[DFT-r2SCAN] YAG (Y3Al5O12) (space group Ia-3d), (100)-oriented surface (remark: may be polar): surface energy γ = 2.56 J/m2
[DFT-r2SCAN] trigonal BiSbTe4 (space group P3m1), (01-16)-oriented surface: surface energy γ = 0.27 J/m2
[DFT-r2SCAN] trigonal CuScS2 (space group P3m1), (01-12)-oriented surface: surface energy γ = 0.55 J/m2
[DFT-PBEsol] tetragonal Sc2GaGeO2 (space group P4/mmm), (001)-oriented surface: surface energy γ = 1.16 J/m2
[DFT-r2SCAN] tetragonal Fe2Co (space group I4/mmm), (102)-oriented surface: surface energy γ = 2.82 J/m2
[DFT-r2SCAN] trigonal Sn2SbTe3 (space group P-3m1), (01-13)-oriented surface: surface energy γ = 0.09 J/m2
[DFT-PBEsol] cubic Au3Hg (space group Pm-3m), (110)-oriented surface: surface energy γ = 0.84 J/m2
[r²SCAN+rVV10] rhombohedral Bi2GaAsTe6 (space group R3), (0001)-oriented surface: surface energy γ = 0.15 J/m2
[r²SCAN+rVV10] Tl3AsSe3 (space group R3m), (11-23) surface: surface energy γ = 0.30 J/m2
[DFT-PBEsol] Ti4SiC3 MAX phase, (0001)-oriented surface: surface energy γ = 2.85 J/m2
[DFT-r2SCAN] rhombohedral BaPbF6 (space group R-3), (11-20)-oriented surface: surface energy γ = 0.26 J/m2
[DFT-r2SCAN] orthorhombic CaAuGa (space group Pnma), (100)-oriented surface: surface energy γ = 1.01 J/m2
[r²SCAN+U+rVV10] γ-FeO(OH) (space group Cmc21), (061)-oriented surface (remark: may be polar): surface energy γ = 0.87 J/m2; vs expt.: FeO(OH) (lepidocrocite (γ), Cmcm): mean surface energy = 0.62 J/m² (surface enthalpy, unhydrated surface)
[r²SCAN+rVV10] cubic BaSrAuP (space group F-43m), (321)-oriented surface: surface energy γ = 0.74 J/m2
[DFT-r2SCAN] hexagonal Fe3GePo2 (space group P63/mmc), (0001)-oriented surface, spin polarisation off: surface energy γ = 0.09 J/m2
[r²SCAN+rVV10] orthorhombic AsSF (space group P212121), (101)-oriented surface: surface energy γ = 0.19 J/m2
[DFT-r2SCAN] cubic BaTaO3 (space group Pm-3m), (111)-oriented surface: surface energy γ = 1.47 J/m2
[DFT-r2SCAN] Ca2CoMnN2 (space group P42/mnm), (103) surface: surface energy γ = 1.29 J/m2
[DFT-r2SCAN] norbergite-type Al3BO6, (121)-oriented surface: surface energy γ = 1.77 J/m2
[r²SCAN+rVV10] tetragonal Cd2SnSiAs4 (space group I-4), (101)-oriented surface (remark: may be polar): surface energy γ = 0.84 J/m2
[DFT-r2SCAN] rhombohedral Au6SnGe3Si6P12 (space group R3m), (11-20)-oriented surface (remark: perhaps lowered by a distortion): surface energy γ = 1.03 J/m2
[DFT-r2SCAN] Y4ZrRuRhN (space group C2), (100) surface: surface energy γ = 1.32 J/m2
[DFT-r2SCAN] orthorhombic SrSn2O5 (space group Cmcm), (130)-oriented surface: surface energy γ = 0.98 J/m2
[DFT-r2SCAN] Sc2S3 (space group C2/m), (10-1) surface: surface energy γ = 0.49 J/m2